Computed values

* wurtzite AlN (P6_3mc, hexagonal), complex formed by a hafnium dopant on an aluminum site and a scandium dopant on an aluminum site (HfAl–ScAl), charge -1, spin 1, about Cs symmetry, nucleus: N with 3 Al at 1.86 to 1.87 Å, 1 Sc at 2.13 Å and 1 Hf at 2.79 Å, 2.79 Å from the atom with the most spin: r2SCAN on HSE06 geometries C_Q(¹⁴N) -1.16 MHz, ∫(ρ↑ − ρ↓) dV over the atom's Voronoi cell 0.077 electrons
* wurtzite GaN (P63mc), Mo on Ga's site, charge +1, spin 1, about C3v symmetry, nucleus: N with 3 Ga at 1.98 Å and 1 Mo at 2.02 Å, 2.02 Å from the atom with the most spin: r2SCAN on HSE06 geometries C_Q(¹⁴N) -0.23 MHz, ∫(ρ↑ − ρ↓) dV over the atom's Voronoi cell 0.076 electrons